Calculated properties

At the r2SCAN with HSE06 band edges level, the F$_{\mathrm{i}}$ defect in corundum-type gallium(III) oxide (under the most favourable growth conditions for the dopant, Δμ_F = -2.7 eV relative to the elemental phase) (remark: a lower state may be missing; not checked against measurements) shows a formation energy with Fermi level at valence band top (charge +3) of 0.02 eV, a formation energy with Fermi level at valence band top (charge +1) of 1.82 eV, a formation energy with Fermi level at valence band top (charge -1) of 6.53 eV and a formation energy with Fermi level in mid gap of 4.14 eV.